DFT results

Calculations on rock-salt SiC (space group Fm-3m) with PBEsol yield a ΔH$_{f}$ of 0.38 eV/atom. In the lab, SiC (cubic, beta, F-43m) shows a formation enthalpy of -65.3 kJ/mol (298.15 K). With PBEsol, we obtain for N$_{2}$NbV (space group P$\bar{6}$) a ΔH$_{f}$ of -1.29 eV/atom. Calculations on GeNbSiW (space group Pmm2) with PBEsol yield a ΔH$_{f}$ of -0.17 eV/atom. Calculations on Cu$_{7}$InO$_{4}$ (space group C2/m) with revPBE (remark: doubtful: it includes the strain energy of another functional's geometry) yield a ΔH$_{f}$ of -0.37 eV/atom. Calculations on Ta3Mg (space group Pm-3n) with PBE yield a ΔH$_{f}$ of 0.33 eV/atom. Calculations on Ag$_{3}$AlCu$_{3}$Sn (space group Pm) with MACE-MPA-0 (machine-learned potential) yield a ΔH$_{f}$ of 0.01 eV/atom. Calculations on Be$_{3}$S$_{2}$Te$_{2}$Zn (space group R3m) with MACE-MPA-0 (machine-learned potential) yield a ΔH$_{f}$ of -0.57 eV/atom. Calculations on F$_{12}$MoNi$_{3}$ (space group I4/mmm) with PBE+U yield a ΔH$_{f}$ of -2.28 eV/atom. With r2SCAN, we obtain for spinel AlO$_{4}$V$_{2}$ (space group Fd$\bar{3}$m) (started as Fd-3m) a ΔH$_{f}$ of -2.81 eV/atom. With rev-vdW-DF2, we obtain for WMoP2I2 (space group P-6m2) a ΔH$_{f}$ of 0.17 eV/atom. Calculations on As$_{4}$V$_{3}$W (space group P$\bar{3}$m1) with PET-MAD-S 1.6 (machine-learned potential) yield a ΔH$_{f}$ of -0.38 eV/atom. With PBEsol+D3(BJ), we obtain for CaInP$_{2}$Rb (space group P$\bar{4}$m2) a ΔH$_{f}$ of -0.50 eV/atom. With RPBE+D3, we obtain for B$_{3}$InP$_{4}$ (space group P$\bar{4}$3m) a ΔH$_{f}$ of 0.01 eV/atom. Calculations on B$_{2}$CoFe (space group Pmn2$_{1}$) with MS2 (remark: doubtful: it includes the strain energy of another functional's geometry) yield a ΔH$_{f}$ of -0.28 eV/atom. Calculations on ordered GaSe$_{0.25}$S$_{0.75}$ (space group P3m1) with r2SCAN+D3(BJ) (remark: doubtful: it includes the strain energy of another functional's geometry) yield a ΔH$_{f}$ of -0.79 eV/atom. With PET-MAD-S 1.6 (machine-learned potential), we obtain for Na2SrSiS4 (space group P-42c) a ΔH$_{f}$ of -1.41 eV/atom.